With PET-OMat-S (machine-learned potential), we obtain for Sn_In in corundum-type indium oxide (on 1 of 12 sublattice sites) an energy of substitution of 0.3 eV. With RPBE, we obtain for CoRh2Ir intermetallic (Pmm2) (remark: doubtful: it includes the strain energy of another functional's geometry) an enthalpy of formation of 0.0 eV per atom.